DFT results

The reaction O-H* + CoCp2 → O-Co(C5H5)* + CpH (CoCp2 = bis(cyclopentadienyl)cobalt) at a full inhibitor layer of bis(dimethylamino)dimethylsilane (bound by SiMe2(NMe2)2 + H* → SiC4H12N* + C2H7N; 2.1 per nm²), less one molecule per cell, on a-SiO₂ with a surface OH coverage of 4.1 per nm² (A = 1.45 nm², P = 10 Pa) was studied in transition-state theory on r²SCAN+rVV10 (remark: not checked against measurements; one patch of a glass that a learned potential made; the reference layer relaxed to a lower form; the slab has a lower form; with estimated vibrations), where its Arrhenius activation energy of desorption of the gaseous product (250 °C) equals 0.82 eV, its log10 of the prefactor of desorption of the gaseous product in s⁻¹ (250 °C) equals 18.7 and its log10 of the rate constant of desorption of the gaseous product in s⁻¹ (250 °C) equals 10.8.